First-principles data

InGaAlN3 [P3m1], -2.4% uniaxial strain along [0001] by HSE06@PBE -> theoretical energy gap 2.1 eV
orthorhombic LiAlTi2O6 [Pmm2] by LAK (remark: doubtful: it includes the strain energy of another functional's geometry) -> formation energy from the elements -3.0 eV per atom